Si–Cl bond-breaking reaction of SiH₃-Cl with HF in water, 3 further explicit waters, etchant at 1 mol/L, associative path; r²SCAN-D4/SMD//B3LYP-D4 (remark: this method missed its lab check; no saddle was found, so a constrained structure stands in for it); ΔG‡(TS2) with respect to the separated reactants for Si–Cl bond scission at 25 °C: 9.7 kJ/mol
hafnium silicate (HfSiO₄) (space group I4₁/amd, no. 141), Mn-on-Hf substitution (Mn_Hf), net spin 3 μB at charge 0 and 4 μB at charge -1; HSE06 (remark: such barriers missed their lab check, and real ones can be far lower); Marcus-theory energy barrier to hole capture, initial charge -1: 0.00 eV
gas-phase silylation Ti(CH3)2Cp2 + SiH4 → Ti(SiH3)(CH3)Cp2 + CH4; PBE0-D3(BJ)//ωB97X-D3(BJ) (remark: not checked against measurements); H(TS) − H(separated reactants) at 298 K on the singlet (S = 0) surface: 93.8 kJ/mol
bare bixbyite In2O3(111), etch step CH2F2(g) → CH2F (on 1 O) + F (on 2 In) (CH2F2 breaking its C-F bond), 1.78 nm² cell; transition-state theory on r²SCAN+rVV10 (remark: not checked against measurements); base-10 logarithm of the reaction rate in s⁻¹ per unoccupied site, starting from the gaseous reactant at 1 Torr and 250 °C: -7.6; base-10 logarithm of the reaction rate in s⁻¹ per unoccupied site, starting from the gaseous reactant at 1 Torr and 600 °C: -3.4; log10 k (k in s⁻¹, reaction from the adsorbed state, 25 °C): -15.8; log10 k (k in s⁻¹, reaction from the adsorbed state, 250 °C): -3.5; log10 k (k in s⁻¹, reaction from the adsorbed state, 600 °C): 3.1